DFT results

- ordered SrAuAs0.75P0.25 (space group Imm2, #44), -0.5% biaxial strain in the (001) plane: HSE06 theoretical smallest direct gap 0.802 eV, energy relative to the unstrained cell 0.280 meV/atom, mean in-plane stress, positive in tension -0.345 GPa
- barium disulfide (BaS2) (space group I4/mcm, #140): PET-OMat-S (machine-learned potential) formation energy -1.40 eV per atom
- GaTaO4 (space group Cmmm), +3% uniaxial strain along [100]: PBEsol lowest optical phonon at the zone centre (negative if imaginary) 117.0 cm⁻¹, mean lattice thermal conductivity at 300 K 14.72 W/(m K), mean lattice thermal conductivity at 300 K with a single isotope of each element 14.75 W/(m K)
- NbRuZn2 (space group P4/mmm, #123): HSE06 volume 14.8 Å³ per atom
- Sr2InO3H (space group I4mm, #107): PBEsol (remark: without LO-TO splitting) highest zone-center phonon frequency 999 cm⁻¹
- MgLaPtGe2 (space group I-4m2, #119): PET-OMat-S (machine-learned potential) formation energy -0.82 eV per atom
- Al3N2P (space group Imm2, #44), +0.8% biaxial strain in the (001) plane: revM06 theoretical band gap 2.09 eV
- CaThBr6 (space group C2/m, #12): r2SCAN+D3(BJ) lowest optical phonon at the zone centre (negative if imaginary) 28.13 cm⁻¹
- Ga3InP3Sb (space group Amm2): MACE-MPA-0 (machine-learned potential) shear modulus (Hill average) 33.50 GPa, Young's modulus (Hill average) 86.35 GPa, Poisson's ratio (Hill average) 0.289, Vickers hardness (empirical estimate) 5.059 GPa, longitudinal speed of sound in a polycrystal 4.954 km/s, transverse speed of sound in a polycrystal 2.700 km/s
- Ba3SrNb2O9 (space group P-3m1, #164): DD-RSH-CAM theoretical band gap 5.75 eV
- BeHgS2 (space group I-42d, #122): PBEsol lowest optical phonon at the zone centre (negative if imaginary) 45.22 cm⁻¹, mean electronic relative permittivity 7.470, long-wavelength refractive index (mean over directions) 2.733
- Hf2GaC (space group R-3m, #166), +1.5% uniaxial strain along [11-20]: SevenNet-l3i5 (machine-learned potential) lowest optical phonon at the zone centre (negative if imaginary) 103.8 cm⁻¹